Simulation summary

amorphous indium zinc oxide with an atomic In:Zn ratio of 2:1, Zn atom (bonded to 5 O; 2.93 Å from the defect) at interstitial H (charge +1; as a hydroxyl; nearest metals Zn at 2.4 Å, In at 2.5 Å, In at 2.6 Å, In at 2.7 Å and Zn at 2.8 Å) / LAK on r2SCAN geometries (remark: such values missed their lab check; a learned potential made the glass) / ⁶⁷Zn quadrupolar coupling constant C_Q: -10.9 MHz
bare monoclinic-phase ZrO₂ (1̄11) substrate, C atom (bonded to 3 H and Al; one of 2 alike) of intact adsorbed AlMe2(OiPr), θ = 0.75 nm⁻² / HSE06 ΔSCF on r2SCAN+rVV10 geometries (remark: not checked against measurements) / C 1s binding energy shift relative to C bonded to 3 H and Al in gas-phase AlMe2(OiPr): -1.00 eV
HfZrO₄ (#7), Ga(Hf)–N(O) center, polar orthorhombic phase, Hf and Zr in alternate (001) planes, charge -1, spin 1/2, on the O site with 2 Hf and 1 Zr at a mean 2.11 Å, about C1 symmetry, nucleus: O with 2 Hf at 2.03 to 2.16 Å and 1 Zr at 2.16 Å, 2.68 Å from the atom with the most spin / DD-PBE0 on HSE06 geometries (remark: this charge is never the stable one) / isotropic hyperfine parameter a for ¹⁷O: -15.0 MHz / electron–nuclear dipolar coupling constant T for ¹⁷O (A∥ = A_iso + 2T): -7.76 MHz / oxygen-17 quadrupole coupling constant (QCC): 1.55 MHz / site spin magnetisation (Voronoi-cell integration): 0.045 electrons
diamond-cubic Ge (#227), Tiᵢ center, at the measured lattice, charge +1, spin 3/2, about Td symmetry, nucleus: Ge with 4 Ge at 2.44 to 2.52 Å and 1 Ti at 2.88 Å, 2.88 Å from the atom with the most spin, mean of 6 alike / hybrid DFT (HSE06) / site spin magnetisation (Voronoi-cell integration): 0.099 electrons / p contribution to the site's PAW-sphere spin magnetisation: 0.037 electrons / d-orbital spin population in the atom's PAW sphere: 0.002 electrons
amorphous gallium zinc oxide with an atomic Ga:Zn ratio of 1:1, Zn atom (bonded to 3 O and 1 H; to 4 O without the defect; 1.69 Å from the defect) at interstitial H (charge -1; as H on metal; nearest metals Zn at 1.6 Å, Zn at 1.7 Å, Ga at 3.2 Å, Ga at 3.2 Å and Ga at 3.5 Å) / HSE06 on r2SCAN geometries (remark: such values missed their lab check; a learned potential made the glass; usually not the lowest form at this charge; includes a lasting rearrangement of the glass) / ⁶⁷Zn quadrupolar coupling constant C_Q: 10.8 MHz
reaction Rh(EtCp)(cod)* → Rh(EtCp)* + cod* on Rh(111) precovered with 5.7 CO per nm², 1.57 nm² cell, cod: 1,5-cyclooctadiene / harmonic transition-state theory on optB88-vdW//rev-vdW-DF2 (remark: the same calculation in rev-vdW-DF2 missed its lab check on clean surfaces' barriers; the barrier may be too high, as the path starts above the reactants' lowest state; any barrier to entering the layer is left out; DFT didn't follow the whole path; may be too fast, as any rise to the separated fragments isn't counted) / log10 γ (reaction probability per gas-phase collision with the surface, no blocking by the layer, 300 °C): 0.0
bare monoclinic-phase HfO₂ (001) substrate, N atom (in C3H10NSi; bonded to H and Si, and to 2 Hf of the surface) of reacted SiMe3(NHSiMe3) (split into C3H10NSi (on Hf) and C3H9Si (on O)), θ = 0.95 nm⁻² / r2SCAN+rVV10 (remark: the surface is metastable, as it has a lower form; other products may be lower) / bonded N–H distance: 1.02 Å / bonded N–Si distance: 1.78 Å / minimum adsorbate–substrate bond length d(N–Hf): 2.21 Å / longest adsorbate–surface N–Hf bond: 2.34 Å / vertical position with respect to the top non-H surface atom prior to adsorption: 0.6 Å
amorphous Ga-Zn oxide (Ga:Zn = 2:1), O atom (bonded to 2 Ga; 1.44 Å from the defect) at interstitial H (charge +1; as a hydroxyl; nearest metals Ga at 2.2 Å, Ga at 2.4 Å, Ga at 2.6 Å, Ga at 3.1 Å and Zn at 3.3 Å) / LAK on r2SCAN geometries (remark: such values missed their lab check; a learned potential made the glass) / oxygen-17 quadrupolar coupling C_Q: 4.92 MHz
a Si vacancy near the interface of SiO2 on Si0.75Ge0.25(110) strained to Si, 8.7 Å into the Si0.75Ge0.25 from interface 1, at a site bonded to 3 Ge + 1 Si / hybrid DFT (HSE06) (remark: one site in one model; one charge is only metastable; this method missed its lab check) / vertical CTL from q = -2 to q = -3 with respect to the Si₀.₇₅Ge₀.₂₅ VBM: 1.35 eV / E_rel (q: -2 → -3, after the vertical transition): 0.15 eV / vertical CTL from q = -3 to q = -2 with respect to the Si₀.₇₅Ge₀.₂₅ VBM: 1.06 eV / E_rel (q: -3 → -2, after the vertical transition): 0.14 eV / ΔQ (-2/-3): 3.5 amu^½ Å
gaseous SiH2(NEt2)2, name: bis(diethylamino)silane (BDEAS) / binary-encounter-Bethe (BEB) theory on G0W0 levels//ωB97X-D3(BJ) (remark: not checked against measurements) / total EI cross section (10 eV): 0.541 Å² / total EI cross section (12 eV): 1.28 Å² / total EI cross section (15 eV): 4.46 Å² / total EI cross section (20 eV): 11.9 Å² / total EI cross section (30 eV): 22.7 Å² / total EI cross section (50 eV): 31.2 Å²
B-doped silica glass with B/Si = 4/15 (simulated as Si₃₀B₈O₇₂), reaction Si-O + NH3 → Si-NH2 + H-O of one molecule with one Si-O bond, one representative site, d(Si–O) = 1.61 Å, ∠Si–O–Si = 153°, attacked Si bound to 4 O, leaving O to 2 Si / r2SCAN+rVV10 (remark: the glass is a bond-switching model; other bonds change too) / ΔZPE of the pre-reaction complex (vs. free molecule + bare glass): 0.16 eV
O vacancy near the amorphous SiO₂/β-Ga₂O₃(2̄01) interface, 0.9 Å into the β-Ga2O3 from interface 2, total charge +1, reaction: H in the O vacancy → the vacancy + H on a nearby anion / HISS + transition-state theory with a kT/h prefactor (remark: one path at one site in one model; not checked against measurements) / order of magnitude, log10(k/s⁻¹), of the forward rate with zero-point vibrational energy correction at 125 °C: -8.7 / order of magnitude, log10(k/s⁻¹), of the forward rate with zero-point vibrational energy correction at 400 °C: 0.4
H-decorated O vacancy near the interface of amorphous Al₂O₃ on amorphous SiO₂, a-SiO₂ side of interface 1, d = 0.5 Å / HISS (remark: one site in one model; shallow levels aren't counted; the passivant doesn't stay bonded at the defect; includes a wider rearrangement of the stack; its depth differs with its charge) / stable charge state q at E_F = E_V (amorphous Al₂O₃): 3 e / equilibrium charge state at E_F = E_C in a-Al₂O₃: -1 e
amorphous indium zinc oxide with an atomic In:Zn ratio of 1:3, Zn atom (bonded to 4 O; 3.90 Å from the defect) at an O vacancy holding two H (charge 0; as two H on metals; the missing O was bonded to 4 Zn; nearest metals Zn at 1.7 Å, Zn at 2.0 Å, Zn at 2.5 Å, Zn at 3.1 Å and Zn at 3.4 Å) / DFT (r2SCAN) (remark: such values missed their lab check; a learned potential made the glass; includes a lasting rearrangement of the glass) / ⁶⁷Zn quadrupolar coupling constant C_Q: -23.6 MHz / quadrupole asymmetry parameter η: 0.12
Ru(0001), with a full layer of H in fcc hollows, C atom (bonded to H and C, and to 2 Ru of the surface) of intact adsorbed C2H2, coverage 0.99 per nm² / PBEsol ΔSCF on r2SCAN+rVV10 geometries (remark: at best metastable, as a reacted form is lower; a bond of the surface opens) / C 1s core-level binding energy (CLBE, Fermi-level reference, aligned to one measured peak): 283.79 eV
cubic Y2O3 (Ia-3), Cl on O's site, charge -1, spin 1, about C1 symmetry, nucleus: Y with 6 O at 2.27 to 2.33 Å, 3.62 Å from the atom with the most spin / hybrid DFT (HSE06) / site spin magnetisation (Voronoi-cell integration): 0.111 electrons / PAW-sphere s spin population of the atom: 0.006 electrons / p contribution to the site's PAW-sphere spin magnetisation: 0.012 electrons / d-orbital spin population in the atom's PAW sphere: 0.059 electrons / f-orbital spin population in the atom's PAW sphere: 0.003 electrons
Si–O bond cleavage in SiF₃-OSiH₃ (a cluster model of SiO₂) by F⁻ in aqueous solution, 6 additional explicit water molecules, 1 M etchant, associative mechanism / ωB97M-V/C-PCM//B3LYP-D4 (remark: this method missed its lab check) / Gibbs energy change from the separated reactants to the first intermediate (adduct) at 25 °C: -33.3 kJ mol⁻¹ / Gibbs free energy of TS2 (Si–O bond formation) relative to the separated reactants at 25 °C: -14.2 kJ mol⁻¹ / relative free energy at 25 °C of the adduct formed as the second intermediate, with the sum of the isolated reactants set to zero: -39.5 kJ mol⁻¹ / G_rel of the 3rd intermediate (adduct, T = 25 °C, zero at isolated reactants): -12.7 kJ mol⁻¹ / free energy of the adduct INT4 relative to the isolated reactants at 25 °C: -19.3 kJ mol⁻¹ / Gibbs energy at 25 °C of the fifth transition state, in which the silicon–oxygen bond breaks, measured from the separate reactants: -9.8 kJ mol⁻¹
interstitial Au in amorphous Ru₅₀Zr₅₀, relaxed from the largest voids, site-averaged / DFT (r2SCAN) (remark: not checked against measurements; a learned potential made the glass) / insertion energy relative to bulk Au: -0.39 eV / solution energy at the saddle point of the lowest-barrier hop, relative to bulk Au: 0.64 eV
the aqueous cleavage of the Si-O bond of Si(OSiH3)3-OSiH3 (a cluster model of SiO2) by H2PO4⁻, 3 further explicit waters, etchant at 1 mol/L, associative path / r2SCAN-D4/SMD//B3LYP-D4 (remark: this method missed its lab check) / free energy of the pre-reaction complex with respect to the isolated reactants at 25 °C: 26.5 kJ mol⁻¹ / ΔG_TS1 relative to the sum of the isolated reactants (Si–O bond making, T = 25 °C): 58.3 kJ mol⁻¹ / G_rel of the intermediate (adduct, 25 °C, separated reactants as reference): 34.8 kJ mol⁻¹ / free-energy change from the separated reactants to the second transition state (Si–O bond scission accompanied by hydrogen transfer) at 25 °C: 53.6 kJ mol⁻¹ / free energy of the product complex with respect to the isolated reactants at 25 °C: 15.5 kJ mol⁻¹
substitutional Te at one S site next to a vacant S site in the same S plane of freestanding single-layer 2H-WS₂ / hybrid DFT (HSE06) (remark: not checked against measurements) / pairing energy for neutral defects (positive means attraction): 0.06 eV
non-crystalline In–Ga–Zn oxide with [In]:[Ga]:[Zn] = 5:1:6, O atom (bonded to 2 In and 2 Zn; 3.07 Å from the defect) at an O vacancy with one H 2.5 Å away (charge -1; as H on metal; the missing O was bonded to 2 In and 2 Zn; the metals nearest to the vacant site are In at 1.6 Å, In at 1.9 Å, In at 2.5 Å, Zn at 2.5 Å and Zn at 2.8 Å) / HSE06 on r2SCAN geometries (remark: such values missed their lab check; a learned potential made the glass; it may ionize in a larger cell; metals trap two of the electrons, and in HSE06 such forms are almost never as stable as charge +1; includes a lasting rearrangement of the glass; the sign means little, as η is near 1) / oxygen-17 quadrupolar coupling C_Q: -2.87 MHz
IrF6 adsorbed on Ir(211) precovered with 5.5 H per nm², 1.09 nm² cell / rev-vdW-DF2 (remark: this method missed its lab check on clean surfaces; an adsorbed state may be short-lived; it binds differently on the clean surface) / ΔE_ads relative to the clean surface (positive = weaker adsorption): 0.86 eV
unsupported (001) nanosheet comprising 6 cationic layers of antipolar Pbca-HfO₂, both faces clean, 1 O vacancy and 2 substitutional Y (Hf site, mid-film) per 52 Å² cell, (hkl) in the 10.0 × 5.2 × 5.0 Å setting / r2SCAN on r2SCAN+rVV10 geometries (remark: not checked against measurements; includes a rearrangement of a face) / dopant solution energy (bixbyite Y₂O₃ consumed, monoclinic HfO₂ formed): 0.384 eV per Y / absolute difference in vacuum-level step between the doped and undoped films: 1.18 eV
bare θ-TaN(0001), ending in Ta, ordered monolayer of the thiol C6H6S (R-SH → RS* + ½ H2, R = phenyl), 4.48 × 10¹⁴ molecules/cm², 2 per cell / rev-vdW-DF2 (remark: this kind of calculation missed its lab check; such tilts were far too large; a ring has leant over, and binds through its carbons) / average inclination of the tails to the substrate normal: 48 deg
bare Ag(111), reaction WCl5 → WCl4* + Cl* (dissociative adsorption), 1.15 nm² cell / r2SCAN+rVV10 (remark: not checked against measurements) / adsorption energy before reaction, E(adsorbed) − E(separated): -2.06 eV / reaction energy from separated reactants to product: -1.83 eV / product energy referenced to the separated reactants, at the energetically preferred site found: -1.98 eV
ZrSi₂ (#63), Mgᵢ center / optB86b-vdW on r2SCAN geometries (remark: not checked against measurements) / heat of solution of Mg from bulk magnesium: 3.24 eV
Si dangling bond (backed by two C and one N) with added SH near the interface of nitrided SiO2 on 4H-SiC(11-20), 0.7 Å on the 4H-SiC side of interface 1 / hybrid DFT (HSE06) (remark: one site in one model; the site was built around H, so may be tight; a lower structure may be missing; its depth differs with its charge; not checked against measurements) / binding energy (positive if bound) relative to a free SH radical, charge 0 before and after: 3.22 eV / binding energy (positive if bound) relative to a free SH radical (Fermi level at the VBM of 4H-SiC): 1.83 eV / binding energy (positive if bound) relative to a free SH radical (Fermi level at mid-gap of 4H-SiC): 3.22 eV / binding energy (positive if bound) relative to a free SH radical (Fermi level at the CBM of 4H-SiC): 2.85 eV
H-terminated diamond(111), with one H on each top C atom, ordered monolayer of the alkyne C12H5F17 (C-H* + R-C≡CH → C-CH=CHR*, R = 1H,1H,2H,2H-perfluorodecyl), 3.04 × 10¹⁴ molecules/cm², 1 per cell / rev-vdW-DF2 (remark: not checked against measurements) / energy change per molecule on reaction of the gas with the uncoated surface (negative if energy is released): -1.88 eV / areal reaction energy ΔE/A (uncoated surface and gas as reference, ΔE < 0 favorable): -5.7 eV/nm²
NiSi₂(111) surface reaction Si₂H₆* → SiH₃SiH₂* + H* (Si-terminated slab, 15.6 at./nm² of preadsorbed Si), supercell area of 1.15 nm² / harmonic transition-state theory on RPBE//rev-vdW-DF2 / log10 of the reaction probability per incident gas molecule at 300 °C: -12.0
Zn₂SnO₄ (P₄₁₂₂) doped with 3.1×10^21 cm^-3 Al on Zn sites (12.5% substitution), neutral dopants in a periodic cell, adjacent to 6 O, pure-host r2SCAN lattice / DFT (r2SCAN) (remark: not checked against measurements) / average linear lattice expansion if the cell were free to relax: -0.029 % / strain along the c axis if the cell were allowed to relax: 0.199 % / stress-free strain perpendicular to c: -0.144 % / Δa/a per unit doping concentration: -0.10 Å^3 / computed bandgap shift caused solely by the dopants' lattice strain: -0.004 eV
6-layer stack of BN in Ab Ca Bc Ca Ab Bc stacking, stacking sequence read from the bottom up, capital letters denote anions / optB86b-vdW (remark: not checked against measurements) / unit-cell parameter frozen at the single-layer value: 2.510 Å / out-of-plane potential difference (top minus bottom, in vacuum): 146.4 mV / out-of-plane dipole moment per unit area P_2D (positive upward): 1.296 pC/m
amorphous gallium zinc oxide with an atomic Ga:Zn ratio of 1:5, metal atom (of those within 4 Å) whose 1s level changes most at an O vacancy (charge +2) / LAK on r2SCAN geometries (remark: such values missed their lab check; a learned potential made the glass; some sites include a lasting rearrangement of the glass) / mean absolute ⁷¹Ga quadrupolar coupling constant C_Q over 4 sites where that atom is Ga: 52.9 MHz / minimum absolute ⁷¹Ga quadrupolar coupling constant C_Q among 4 sites where that atom is Ga: 23.6 MHz / maximum absolute ⁷¹Ga quadrupolar coupling constant C_Q among 4 sites where that atom is Ga: 64.8 MHz / 1σ dispersion of the absolute quadrupole coupling constant C_Q of gallium-71 over 4 sites occupied by gallium: 19.6 MHz